Calculated properties

rev-vdW-DF2 on r2SCAN+rVV10 geometries run on methyl-terminated OSG (SiCOH) with Me/Si = 1.0 (Si₂₂C₂₂O₃₃H₆₆ cell), reaction Si-O + HBr → Si-Br + H-O of one molecule with one Si-O bond, at one 1.63 Å bond picked as typical, with the attacked Si bonded to 3 O and 1 C, and the leaving O to 2 Si at an angle of 130° to the bond (remark: not checked against measurements; the glass is a bond-switching model) finished: ΔE(free molecule + empty glass → pre-reaction complex) = -0.25 eV
RPBE//rev-vdW-DF2 run on SiH₂OC(CF₃)(CHC(CF₃)(O))/Cu(111) (remark: the same calculation in rev-vdW-DF2 missed its lab check; some starts fell apart, so it may be short-lived) finished: formation energy relative to H₂O(g), CH₄(g), SiH₄(g), HF(g) and H₂(g) = 11.66 eV
DFT-PBEsol run on hydroxylated α-Al₂O₃(0001) surface with 15.3 bridging OH groups per nm², band of the antisymmetric C-H stretch of CH3 bonded to Si (6 modes per cell) at the reacting site after the step O-H* + SiMe3Cl → O-SiMe3* + HCl, 1.4 nm² cell (remark: the product may have lower forms) finished: average length of the bonds undergoing the stretching vibration = 1.104 Å
DFT (LDA) run on wurtzite GaN co-doped with Zn (16.7% of cation sites) and Zr (16.7% of cation sites), (0001) film at -2% biaxial strain, one quasi-random Ga32Zn8Zr8N48 cell (remark: not checked against measurements) finished: piezoelectrically stiffened longitudinal sound velocity along the c axis = 7.20 km s⁻¹
PBEsol on r2SCAN geometries run on Al3Sc (Pm-3m), Rh migration by the vacancy mechanism, on Al's site, paired with a vacancy of Al, rich limits set by the pure elements or spontaneous vacancies, ignoring other compounds (remark: the same calculation in r2SCAN missed its lab check; diffusion in real samples may be far faster) finished: activation energy of diffusion with equilibrium vacancies, Al-rich = 3.35 eV, activation energy of diffusion with equilibrium vacancies, Sc-rich = 2.72 eV
DFT (r2SCAN) run on amorphous InGaZnO4 of low density (4.75 g/cm³), O atom (bonded to 2 Ga and 2 Zn; 3.78 Å from the defect) at interstitial H (charge +1; as a hydroxyl; nearest metals Ga at 2.4 Å, Ga at 2.6 Å, Zn at 2.7 Å, Zn at 2.9 Å and In at 3.2 Å) (remark: such values missed their lab check; a learned potential made the glass) finished: ¹⁷O quadrupolar coupling constant C_Q = -3.09 MHz, quadrupolar asymmetry parameter ηQ = 0.20
ωB97M-V//ωB97X-D3(BJ) run on the gas-phase dissociation GeF4(PMe3)⁻ (in loosely held pieces) → GeF3(PMe3)⁻ (as loosely held pieces) + F (remark: not checked against measurements) finished: dissociation energy (T = 0 K) = 2.82 eV
ωB97X-D3(BJ) run on gaseous tBuOH, name: tert-butanol finished: vibrational zero-point energy = 3.712 eV
a collision-limit estimate on r2SCAN-D4//PBE0-D3(BJ) run on the gas-phase reaction [Mg(OSiMe3)2]2 → 2 Mg(OSiMe3)2 (remark: not checked against measurements) finished: log10 of an upper bound on the high-pressure rate constant in s⁻¹ at 200 °C = -10.2, log10 of an upper bound on the high-pressure rate constant in s⁻¹ at 300 °C = -4.8, log10 of an upper bound on the high-pressure rate constant in s⁻¹ at 400 °C = -1.0
RPBE on r2SCAN+rVV10 geometries run on MFM capacitor of tetragonal (P4mm) KNbO₃ (001) with its Ir-terminated IrAl(001) top and bottom electrodes shorted, 17 cation planes thick, ending in KO, CsCl-type IrAl strained to fit the film, abrupt single-domain model (remark: the same calculation in r2SCAN+rVV10 missed its lab check; the electrode is strained by up to 6.1%; sensitive to the k-mesh; carriers spilled into the film in r2SCAN+rVV10, so barriers and fields reflect a pinned band edge, not the interface; includes any change in the interface's bonding) finished: ΔφBn on switching P from pointing toward the electrode to pointing away from it = 0.72 eV
transition-state theory on rev-vdW-DF2//r2SCAN+rVV10 run on amorphous Si3N4 with 4.3 NH2 and 4.3 NH per nm², reaction N-H* + Ru(tmm)(CO)3 → N-Ru(CO)3(tmm·H)* (Ru(tmm)(CO)3 = tricarbonyl(trimethylenemethane)ruthenium) at a full inhibitor layer of butylamine (bound by BuNH2 → C4H11N*; 1.7 per nm²), 1.16 nm² cell, gas at 10 Pa (remark: not checked against measurements; a higher saddle may lie on the way; an unconfirmed saddle; its edge-sharing tetrahedra may be unusually reactive; one patch of a glass that a learned potential made; other bonds change too; the product can fall back, so it assumes a further step that takes 1 s; the slab has a lower form; with estimated vibrations) finished: log10 of the net rate per site in s⁻¹ at 150 °C, for this reaction in the absence of competing ones = -9.3, log10 of the net rate per site in s⁻¹ at 250 °C, for this reaction in the absence of competing ones = -7.9, log10 of the net rate per site in s⁻¹ at 350 °C, for this reaction in the absence of competing ones = -8.2
r2SCAN-D4//PBE0-D3(BJ) run on gas-phase reaction Bi(iPr)3 → BiH(iPr)2 + propene (remark: not checked against measurements) finished: enthalpy of reaction at 298 K = 92.0 kJ mol⁻¹
r2SCAN + spin-orbit coupling run on Sn₂RhCa (Cmcm), r2SCAN structure, axes a < c < b finished: ballistic-limit conductance per cross-sectional area, current crossing the (111) plane = 0.427 ×10¹⁵ S/m²
harmonic transition-state theory on optB88-vdW//rev-vdW-DF2 run on reaction Zr(Cp)* → Zr* + (Cp)* on Si-terminated ZrSi2(021) (axes c < a < b) (remark: the same calculation in rev-vdW-DF2 missed its lab check on barriers; the saddle has no imaginary mode on a rigid slab; the surface itself rearranges; DFT didn't follow the whole path) finished: log10 of the forward rate constant in s⁻¹ at 200 °C = -19.7, log10 of the forward rate constant in s⁻¹ at 300 °C = -14.2, log10 of the forward rate constant in s⁻¹ at 400 °C = -10.3, log₁₀(k_−1/s⁻¹), reverse step, per site with θ = 1 for each reacting adsorbate, T = 300 °C = 2.5
binary-encounter-Bethe (BEB) theory on Hartree-Fock orbitals with an ωB97M-V threshold run on gaseous PF2Br, name: bromodifluorophosphine (remark: not checked against measurements) finished: total electron ionization cross section at 100 eV = 7.93 Å², total electron ionization cross section at 200 eV = 6.54 Å², total electron ionization cross section at 500 eV = 3.99 Å², total electron ionization cross section at 1000 eV = 2.46 Å²
r2SCAN+rVV10//rev-vdW-DF2 run on bond scission of adsorbed SiH₃ that gives SiH₂* and H* on molybdenum (111) (remark: not checked against measurements) finished: reaction energy relative to isolated adsorbed species, without coadsorbate interactions = -0.25 eV